Calculated properties

compound & symmetry & case & functional & remark & result \\
\hline
tetragonal MnCu3Al4 & P4/mmm & - & SevenNet-l3i5 (machine-learned potential) & - & lowest zone-center optical phonon frequency (negative if imaginary) 62.27 cm^-1 \\
tetragonal Ga2Te5 (digallium pentatelluride) & I4/m & (101) face, 10.3 Å slab & rSCAN & doubtful: it includes the strain energy of another functional's geometry & surface energy 0.28 J m⁻² \\
trigonal ordered AlP0.5As0.5 & P3m1 & neutral arsenic vacancy (V_{As}) (site 4 of 4), simulation box of 64 atoms & PBEsol & doubtful: the moment doesn't fit the electron count, so bands are partly filled on this k-mesh & net spin magnetisation per cell 0.778 μ_B; max. atomic spin moment m_s 0.068 μ_B \\
W2Mo3S2Se8 & Cm & sheet, 2 layers & r²SCAN+D3(BJ) & - & m_e* 0.50 m₀ \\
orthorhombic Hf3GaO & Cmcm & - & r2SCAN & - & DOS within ~0.4 eV of E_F 0.467 states/eV per atom \\
rhombohedral In3GaP2As2 & R3m & - & HSE06 & - & calculated largest E_g near the Fermi energy 0.674 eV; calculated gap between the highest occupied and lowest unoccupied levels 0.674 eV \\
tetragonal Zr4AuAs & P4/mcc & - & PBEsol & - & formation energy -0.68 eV atom⁻¹ \\
Cu2ZnSnS4 & I-4 & Mo substituting for Zn, 1 in 4 & PBEsol & doubtful: a missing or small moment may come from starting with too little spin, or none & net spin magnetisation per cell 0.370 μ_B; max. atomic spin moment m_s 0.228 μ_B \\
(110) half-Heusler ZrRuSb surface & - & 11.1 Å slab & r2SCAN & - & nearest-neighbor distance averaged over all atoms 2.635 Å; separation of the film's two opposite outermost atomic planes 8.915 Å; minimum interatomic distance 2.547 Å \\
tetragonal YCuZnAl2 & I4mm & neutral interstitial yttrium (Y_{i}), relative to the pure elements, supercell of 25 atoms & r2SCAN & - & ΔE_f 4.79 eV \\
ZrMoGe & Pnma & (001) surface, 8.3 Å film & r²SCAN+SOC & - & DOS within ~0.2 eV of E_F 0.669 states/eV per atom \\
tetragonal La2Ni2Ga & P4/mbm & - & HSE06 & doubtful: it includes the strain energy of another functional's geometry & formation energy -0.46 eV atom⁻¹ \\